the reaction HCO* → CO* + H* on Al-terminated D023-ZrAl3(110) was studied in harmonic transition-state theory on rev-vdW-DF2 (remark: this method missed its lab check on barriers; the barrier may be too low, as DFT didn't follow the whole path), where its log10 of the forward rate coefficient in s⁻¹ at 200 °C equals 2.9, its log10 of the forward rate coefficient in s⁻¹ at 300 °C equals 4.8, its log10 of the forward rate coefficient in s⁻¹ at 400 °C equals 6.1 and its base-10 logarithm of the per-site reverse rate constant in s⁻¹ at 300 °C and unit coverages equals 4.8.